DFT results

Crystal; Space group; Case; Theory; Remark; Result
Au interstitial in a-InGaZnO4; -; midgap Fermi level; PBEsol on r2SCAN geometries; "not checked against measurements; a learned potential made the glass"; thermodynamically stable charge state 1 e
shorted capacitor of polar (Pca21) Hf0.5Zr0.5O2 (001) on Ti-ended TiN(111) and under Nb-ended NbN(111); -; 8 cation planes thick, ordered alloy, rock-salt TiN and rock-salt NbN strained to fit the film, abrupt single-domain model, polarization counted from cubic fluorite, polarized toward the top interface; RPBE on r2SCAN+rVV10 geometries; "not checked against measurements; an electrode reconstructed; a band edge may be pinned at the Fermi level"; out-of-plane electric field in the film (negative when opposite to the polarization) -2.6 MV/cm
platinum interstitial in hydrogenated silicon nitride glass (SiN:H), 20 at.% hydrogen; -; average of the lowest-energy sites of the cells; r2SCAN+rVV10 on r2SCAN geometries; "not checked against measurements; the glass is a bond-switching model; charge or spin leaves the guest in some cells"; "(0/+2) defect level above the top of the valence band 0.46 eV; (−1/0) defect level above the top of the valence band 3.05 eV"
CaO; No. 225; under [110] uniaxial tensile stress; r2SCAN meta-GGA; -; transverse strain along [001] at 15% tensile strain -3.5 %
reaction O2* → 2 O* on Al/Cu-terminated η2-CuAl(001) (axes b < c < a); -; -; harmonic transition-state theory on optB88-vdW//rev-vdW-DF2; "the same calculation in rev-vdW-DF2 missed its lab check on barriers; the saddle has no imaginary mode on a rigid slab; it probably has a faster way to split; the saddle is mainly another motion than the bond's breaking"; "log10 of the rate constant of the forward reaction in s⁻¹ at 200 °C 12.1; log10 of the rate constant of the forward reaction in s⁻¹ at 300 °C 12.1; log10 of the rate constant of the forward reaction in s⁻¹ at 400 °C 12.1; log10 kb (s⁻¹ per site, unit coverages) at 300 °C -23.7; log₁₀ of the surface reaction probability per collision from the gas phase at 300 °C 0.0"
InAl3P4; P-43m; Hf on Al's site, an ordered alloy; r2SCAN with HSE06 band edges + a polaron self-interaction correction; "spin-orbit coupling matters here, and is left out; less sure for a partly filled d or f shell; the host's gap may be too narrow; this method missed its lab check"; "(0/+1) defect level above the top of the valence band 1.84 eV; (0/+1) defect level below the bottom of the conduction band 0.57 eV"
amorphous In-Ga-Zn-O (In:Ga:Zn = 1:3:6); -; "O atom (bonded to 1 In, 1 Ga and 1 Zn; 3.53 Å from the defect) at an O vacancy holding one H (charge +1; as H on metal; the missing O was bonded to 3 In and 1 Zn; nearest metals In at 2.2 Å, In at 2.5 Å, Zn at 2.5 Å, In at 2.5 Å and In at 3.0 Å)"; LAK on r2SCAN geometries; "such values missed their lab check; a learned potential made the glass"; C_Q (e²qQ/h) of ¹⁷O 4.57 MHz
α-cristobalite SiO2(101) slab bearing 4.9 single silanols (≡Si-OH) per square nanometer of surface; -; those unreacted O-H bonds that were held in place (2 per cell) around the step Zn-O-H* + HfCl4 → Zn-O-HfCl3* + HCl (earlier: ZnMe2 binds at O-H and loses Me as CH4, then H2O replaces the grafted group's Me with OH, releasing CH4), A_cell = 1.6 nm²; finite-field PBEsol; "not checked against measurements; the product may have lower forms; each bond is taken as a local mode"; combined infrared band strength of their stretches following the step, for polarisation normal to the surface 14 km/mol
Ti(CH3NCH2)(N(CH3)2)3 adsorbed on Si/Ti-terminated Ti5Si3(0001); -; -; r2SCAN+rVV10//rev-vdW-DF2; "the same calculation in rev-vdW-DF2 missed its lab check; run without spin, with rev-vdW-DF2's change with spin added; the program warned about an electronic state; some starts fell apart, so it may be short-lived"; formation energy ΔEf with respect to solid titanium and gaseous CH4, NH3 and H2 3.41 eV
O-vacancy defect with NH added, near the a-HfO2/a-In2O3 heterointerface; -; 1.0 Å into the a-HfO2 from interface 1; HSE06 hybrid DFT; "one site in one model; a lower structure may be missing; the passivant doesn't stay bonded at the defect; the defect moves or rebonds away from this site; a nearby site is lower; a lower state of another sort isn't counted; includes a wider rearrangement of the stack; its depth differs with its charge; not checked against measurements"; "energy gain upon attaching a gas-phase NH radical (EF − E_VBM = 0 in amorphous In2O3) 8.87 eV; binding energy EB w.r.t. an isolated NH radical (EF = (EC + EV)/2 in a-In2O3, positive means bound) 4.80 eV"
amorphous InZnO_x (In/Zn = 1/1); -; "Zn atom (bonded to 4 O; 3.72 Å from the defect) at an O vacancy holding two H (charge +2; as one H on metal and a hydroxyl; the missing O was bonded to 3 In and 1 Zn; nearest metals Zn at 1.8 Å, In at 2.2 Å, In at 2.3 Å, In at 2.8 Å and In at 3.0 Å)"; r2SCAN meta-GGA; "such values missed their lab check; a learned potential made the glass"; "⁶⁷Zn quadrupolar coupling constant C_Q -26.0 MHz; quadrupole asymmetry parameter η 0.63"
a free-standing (111) film of 6 cation layers cut from polar orthorhombic (Pca21) HfO2; -; polar axis c, with 1 × (OH⁻ added on the positive face and H⁺ added on the negative face), doped with 2 Gd for Hf and 1 O vacancy per 45 Å² cell, dopants in the outermost cation layer at the polarization's positive face; one-shot HSE06 on r2SCAN+rVV10 orbitals and geometries; "not checked against measurements; includes a lasting rearrangement of the host"; E_sol vs. Gd2O3 (bixbyite, consumed) and HfO2 (monoclinic, released) -1.004 eV per Gd
otherwise H-covered Si(110); -; "band of the antisymmetric deformation of GeH3 bonded to Si (mixed with the antisymmetric deformation of GeH3 bonded to Ge; 2 modes per cell) at the reacting site after the step Ge2H6(g) → GeH3* + GeH3* (at two bonded surface atoms (bare Si and bare Ge)), 1.3 nm² cell"; GGA-PBEsol; the product may have lower forms; ω_harm (intensity-weighted mean) 838 cm⁻¹
SiH3CH3/RhSi(011) (MnP-type, b < a < c setting, Si-terminated) with 8.8 Cl/nm² preadsorbed; -; lateral cell area: 1.58 nm²; r2SCAN+rVV10//rev-vdW-DF2; "the same calculation in rev-vdW-DF2 missed its lab check on clean surfaces; a pose with a barely broken bond is lower; an adsorbed state may be short-lived; it binds differently on the clean surface"; change in adsorption energy relative to the clean surface (positive = weaker binding) 0.32 eV
SiH2Cl2* on Si-precovered Ni-terminated δ-Ni2Si(100) (cell axes ordered b < a < c, 13.4 Si per nm²); -; lateral cell area: 1.05 nm²; rev-vdW-DF2; this method missed its lab check on clean surfaces; adsorption energy, with more negative values meaning stronger binding -0.43 eV
adsorbate-free AlN(10-10); -; "reaction NH2N(CH3)2(g) → NH2* + N(CH3)2* (dissociative adsorption; NH2 goes to the N atom and N(CH3)2 to the Al atom) at two top atoms that face each other across a trough (bare Al and bare N), lateral cell size 1.23 nm²"; RPBE//r2SCAN+rVV10; r2SCAN+rVV10 missed its lab check on barriers; "Ea (from the adsorbed state) 2.28 eV; ΔE‡ relative to separated reactants 0.70 eV; reverse activation energy 0.75 eV"
RhAl; No. 221; vanadium diffusion via vacancies, substitutional on the Al site, paired with V_Al; PBEsol on r2SCAN geometries; not checked against measurements; vacancy–solute binding energy, positive for attraction 0.07 eV
TaBr(ads) → Ta(ads) + Br(ads) on Al3Ta(110) (Al termination) with 6.5 Al nm⁻² preadsorbed; -; lateral cell area: 1.4 nm²; RPBE//rev-vdW-DF2; "an adsorbed state may be short-lived; the barrier may be too high, as the path starts above the reactants' lowest state; the surface itself rearranges"; reverse reaction barrier with respect to separately adsorbed products 0.17 eV
TiN(111) with a complete NH monolayer at the would-be N positions; -; "C atom (in C2H6In; bonded to 3 H and In; one of 2 alike) of the adsorbed product of the step N-H* + InMe3 → N-InMe2* + CH4, surface coverage 1.08 nm⁻²"; r2SCAN+rVV10; "an idealized termination; the product may have lower forms"; "C–H bond length 1.09 Å; C–In bond length 2.19 Å; height h above the top non-H atom of the adsorbate-free slab 3.0 Å"
monoclinic ZrO2; P21/c; Sr on Zr's site next to Ta on Zr's site, charge -1, atom: O with 1 Ta at 1.95 Å, 1 Zr at 2.00 Å and 1 Sr at 2.29 Å, 2.0 Å from the defect; PBEsol ΔSCF on r2SCAN geometries; such values missed their lab check; "O 1s XPS chemical shift vs. the equivalent site in the defect-free crystal -0.17 eV; O 1s core-level binding energy shift relative to the average over O sites in the perfect crystal -0.39 eV"
the reaction Ru(Me-amd)2(CO)2* → Ru(Me-amd)2(CO)* + CO* on Ru(0001) precovered with 15.7 Zn per nm²; -; 1.59 nm² cell, Me-amd: N,N'-dimethylacetamidinate; harmonic transition-state theory on r2SCAN+rVV10//rev-vdW-DF2; "the same calculation in rev-vdW-DF2 missed its lab check on clean surfaces' barriers; may be too fast, as any rise to the separated fragments isn't counted"; "log10 of the rate constant of the forward reaction in s⁻¹ at 200 °C 0.2; log10 of the rate constant of the forward reaction in s⁻¹ at 300 °C 1.9; log10 of the rate constant of the forward reaction in s⁻¹ at 400 °C 3.1; log₁₀ of the surface reaction probability per collision from the gas phase at 300 °C -10.5"
O-covered NiAl(110) at a coverage of 26.0 O atoms/nm², starting from the clean surface; -; A = 0.92 nm² per surface cell; r2SCAN+rVV10; "a rebuilt layer, which a real surface needn't reach; this method missed its lab check on level shifts"; "work function (WF) 6.01 eV; change in work function from the unmodified surface 1.14 eV"
layered hexagonal (held flat) ZnS; -; stress-free; r2SCAN+rVV10; -; "lattice parameter a 3.945 Å; lattice parameter c 5.774 Å"
bare Cu(100); -; "Si atom (in Cl3Si; bonded to 3 Cl, and to Cu of the surface) of reacted SiCl4 (split into Cl3Si (on Cu) and Cl (on Cu)), coverage 0.99 per nm²"; RPBE ΔSCF on r2SCAN+rVV10 geometries; "its lab check passed, but had no case like this; other products may be lower"; Si 2p3/2 core-level binding energy relative to EF (calibrated against one experimental peak) 101.49 eV
the gas-phase protolysis Ta(NH2)Br4 + NH3 → Ta(NH2)2Br3 + HBr; -; -; transition-state theory with Eckart tunneling on r2SCAN-D4//ωB97X-D3(BJ); the same calculation in ωB97M-V missed its lab check on rates; "log10(k∞/cm³ molecule⁻¹ s⁻¹) at 100 °C -17.0; log10(k∞/cm³ molecule⁻¹ s⁻¹) at 200 °C -16.3; log10(k∞/cm³ molecule⁻¹ s⁻¹) at 300 °C -15.8; log10(k∞/cm³ molecule⁻¹ s⁻¹) at 400 °C -15.5"
m-phase ZrO2 (P21/c) containing magnesium at 6.25% and tungsten at 6.25% of all cations; -; fully relaxed, single Zr28Mg2W2O64 SQS; r2SCAN+rVV10; -; "β 99.0 degrees; cell volume normalized per cation site 34.62 Å³"
C; Fd-3m; interstitial H at the perfect 60° dislocation, Burgers vector 1/2⟨110⟩, line along ⟨110⟩, glide plane (111), core structure: glide set, with a 5/7 ring and its core atoms paired along the line, one defect per 10.1 Å of line; r2SCAN meta-GGA; this method missed its lab check in Si; "segregation energy to the dislocation with EF at VBM + 0.06 eV, sign chosen so that positive means attraction 3.30 eV; segregation energy to the dislocation with EF at VBM + 3.38 eV, sign chosen so that positive means attraction 5.00 eV"
CaF2; Fm-3m; Y on Ca's site next to interstitial H, in its lowest form at each charge; DD-r2SCAN; not checked against measurements; "relaxation volume ΔV_rel of the 0 charge state 2.8 Å³; biaxial strain coefficient of the defect formation energy ((001) plane, tensile positive), lowest value over all orientations, charge state 0 -38 meV/%; biaxial strain coefficient of the defect formation energy ((001) plane, tensile positive), highest value over all orientations, charge state 0 -17 meV/%; dE_f/dε for uniaxial stress ∥ [110] (ε > 0 in tension, q = 0, min. over orientations) -11 meV/%; maximum ∂E_form/∂ε over orientations, uniaxial tension along [110] with lateral relaxation, charge state 0 -5 meV/%"
Pb2ZrTiO6; No. 160; Pb-site Nb, Wyckoff site 3a, coordination number 9 with O ligands, mean distance 2.77 Å, each chemical potential equal to the energy per atom of the pure element; rev-vdW-DF2 with HSE06 band edges; "a lower state may be missing; not checked against measurements"; "energy of defect formation with the Fermi level at the gap centre -2.01 eV; equilibrium charge state for a mid-gap Fermi level 3 e"
(111) face of bare nickel; -; ordered monolayer of the carboxylic acid C7H5F9O2 (R-COOH → RCOO* + ½ H2, R = 1H,1H,2H,2H-perfluorohexyl), packing density 3.21 molecules/nm², 1 per supercell; optB88-vdW on rev-vdW-DF2 geometries; "not checked against measurements; uncertain by about 0.2 μB"; change in the ferromagnetic slab's spin magnetic moment on monolayer formation 0.1 μB per molecule
the aqueous cleavage of the Ge-Si bond of Ge(SiH3)(OH)F-SiH3 (a cluster model of SiGe) by HF; -; 3 further explicit waters, etchant at 1 mol/L, associative path; PBE0-D3(BJ)/SMD//B3LYP-D4; "this method missed its lab check; the change with temperature is unreliable; ωB97M-V's barriers for Ge and SiGe are far above those from measured etch rates"; log10 of the Eyring rate constant per bond (s⁻¹) at 80 °C and 1 M etchant -11.5
zinc-blende InP; F-43m; C on P's site next to a vacancy of P, charge +1, spin 1/2, about Cs symmetry, nucleus: In with 4 P at 2.55 to 2.59 Å, 4.11 Å from the atom with the most spin, mean of 2 alike; PBEsol on HSE06 geometries; this charge is never the stable one; Voronoi atomic spin population ρ 0.009 electrons